Calculated properties

HSE06 + transition-state theory with r2SCAN prefactors run on hydrogen interstitial defect in amorphous In-Ga-Mg oxide of metal composition In:Ga:Mg = 1:1:1, N = 154 atoms, sample 1 (remark: a learned potential made the glass; the activation energy is too high, to judge by measurements on In-Ga-Zn oxides; corrected for the glass's own relaxation) finished: Ea from an Arrhenius fit of the defect diffusivity over 100–400 °C, charge state +1 = 1.33 eV, log10 of the diffusion pre-exponential factor D0 in cm²/s, charge state +1, 100 to 400 °C = -0.8
HSE06 + transition-state theory with r2SCAN prefactors run on H_i in a-SnO2, N = 156 atoms, sample 6 (remark: a learned potential made the glass; the activation energy is too high, to judge by measurements on In-Ga-Zn oxides) finished: Ea from an Arrhenius fit of the defect diffusivity over 100–400 °C, charge state +1 = 1.31 eV, log10 of the diffusion pre-exponential factor D0 in cm²/s, charge state +1, 100 to 400 °C = -1.8